Calculated properties

compound & space group & system & theory & ΔHf of the defect at EF = E_VBM + Eg/2 in its most favorable growth limit [eV] \\
\hline
Bi2 O1 Sr4 & I4mm & substitutional Se on the Bi site & the study of a defect (r2SCAN+rVV10, against HSE06's band edges) & 0.11 \\
Al2 Bi1 P1 & I-42d & substitutional Sn on the Bi site & the study of a defect (r2SCAN+rVV10, against HSE06's band edges) & 0.53 \\